Simulation summary

Crystal  Space group  Case  Functional  Remark  Result
CuAuYMg  F-43m  (110)-oriented surface, 9.5 Å thick film  hybrid DFT (HSE06)  -  theoretical band gap 0.00 eV
Ir2FeTi3  P4/mmm  (101)-oriented surface, 14.0 Å thick film  hybrid DFT (HSE06)  -  work function 3.58 eV
Pd5ZrSc4  P4/mmm  (101)-oriented surface, 9.5 Å thick film  DFT-PBEsol  -  work function 3.76 eV
Ti2ZrHfN4  P4mm  -  DFT-PBEsol  -  density of states within about 0.4 eV of the Fermi level 0.385 states/eV per atom
ReW2S4Se2  Cm  2D form, 1L  DFT (LDA)  doubtful: it includes the strain energy of another functional's geometry  formation energy -0.64 eV per atom
Al3Zn9Mo2  P-3m1  neutral aluminum-on-zinc antisite (next to 2 Al, 2 Mo and 6 Zn), 42-atom simulation cell  DFT-PBEsol  -  density of states within about 0.4 eV of the Fermi level 0.290 states/eV per atom
Ti2HfCr3N6  P3m1  neutral nitrogen vacancy defect (site 4 of 6), 48-atom simulation cell  DFT (r2SCAN)  -  mean outward shift of the defect site's first shell of neighbours 0.035 Å; largest shift of a host atom 0.053 Å
Ga8S8TeSe3  Pmm2  -  hybrid DFT (HSE06)  -  mean distance from Se to its 2 nearest neighbours 2.355 Å
AgPd2IrO6  R3  -  PBEsol+DMFT  -  largest lasting moment of a d shell in the paramagnet 0.237 μB; largest instantaneous moment of a d shell 1.163 μB; mass enhancement of the quasiparticles 1.103
α-PbCl2-type MnF2  -  (001)-oriented surface, 10.3 Å thick film  N12  not the ground state  largest spin moment on one atom 4.550 μB
Sc5SiSe4  -  (100) slab, approximately 9 Å thick, {310} in cubic notation  WC  -  density of states within about 0.2 eV of the Fermi level 0.502 states/eV per atom
CaMg8Al4  C2/m  neutral Mg vacancy (14-fold site), 26-atom cell, from the pure elements  DFT (r2SCAN)  -  formation energy 1.01 eV